adsorbate-free c(4×4)β GaAs(001), reaction SbH3(g) → SbH2* + H* (dissociative adsorption) at the two atoms of one dimer (bare As and bare As), middle dimer in its block, cell area 1.28 nm² by r²SCAN+rVV10 (remark: this method missed its lab check on barriers; other bonds change too) => reverse barrier 0.39 eV
SiO2(101) (α-cristobalite, 4.9 single silanols/nm²), reaction O-H* + TiCp(NMe2)3 → O-Ti(C5H5)(NMe2)2* + HNMe2 (first ligand exchange), 1.63 nm² surface cell by HSE06-D3(BJ)//r²SCAN+rVV10 (remark: r2SCAN+rVV10 missed its lab check on barriers; a barrierless path may exist; a higher saddle may lie on the way; the saddle covers only a later part of the step; the saddle covers only part of the step) => reverse barrier (from the adsorbed products) 0.18 eV
clean Si(001)-2x1 with its in-plane lattice constant changed by +3.0%, reaction SiH2Cl2(g) → SiH2Cl* + Cl* (dissociative adsorption; the two halves go to facing atoms of two dimer rows) at whichever two nearby dimer atoms give the lowest path (bare Si and bare Si), surface cell area 2.51 nm² by RPBE//r²SCAN+rVV10 (remark: r2SCAN+rVV10 missed its lab check on barriers; a bare dimer is flat rather than buckled in some state; a barrierless path may exist; on this stretched face a flat dimer may be lower) => reverse barrier (largest rise from a minimum to a saddle) 1.85 eV
Ge(111) with a single hydrogen atom chemisorbed on each first-layer germanium atom, etch step (*Ge)2Ge(OH)2 + H2O(g) + NH3(g) → (*Ge)Ge(OH)3 + *GeH + NH3(g) (H2O breaking the Ge-Ge back bond, with NH3 as the proton's relay; once the site has reacted with 1 H2O), 1.25 nm² supercell by r²SCAN+rVV10 (remark: this method missed its lab check on barriers; a higher saddle may lie on the way; the saddle covers only a later part of the step; the saddle covers only part of the step) => reverse barrier (from the adsorbed products) 0.92 eV
a Ge dangling bond (backed by three Ge) near the interface of GeO2 on Ge(001), 1.5 Å into the Ge from interface 2, total charge 0, reaction: Ge-H + HF → Ge-F + H2 by DFT-HSE06 (remark: one path at one site in one model; not checked against measurements) => reverse barrier 1.65 eV
chlorinated m-HfO2(-111), Cl areal density 9.2 × 10¹⁴ cm⁻², ligand transfer Cl* + Al(CH3)3 → CH3* + AlCl(CH3)2, which hands CH3 to a top Hf atom (originally bonded to 4 O and 3 Cl), surface unit cell of 1.31 nm² by rev-vdW-DF2//r²SCAN+rVV10 (remark: r2SCAN+rVV10 missed its lab check on barriers; a far lower form of the product probably exists; a lower path may exist; includes the strain of a crowded layer) => reverse barrier (from the adsorbed products) 0.86 eV
a Si dangling bond (backed by two Si and one Ge) near the interface of SiO2 on Si0.75Ge0.25(110) strained to Si, 0.8 Å into the Si0.75Ge0.25 from interface 2, total charge 0, reaction: Si• + H2O → Si-OH + H by LC-ωPBE (remark: one path at one site in one model; the bonds that change differ from those named; the released atom ends up bonded, not free; an end point may not be fully relaxed; not checked against measurements) => reverse barrier 0.46 eV
O vacancy in the near-interface region of Al-doped HfO2/SiO2 on Si(001), 0.8 Å into the amorphous SiO2 from interface 2, the first interface of SiO2 with HfO2, total charge 0, reaction: Si-Si + H2 → Si-H + H-Si by HISS (remark: one path at one site in one model; an end point may not be fully relaxed; may include a change elsewhere in the stack; more than one step, with one saddle converged; the path dips below its end; not checked against measurements) => reverse barrier 3.17 eV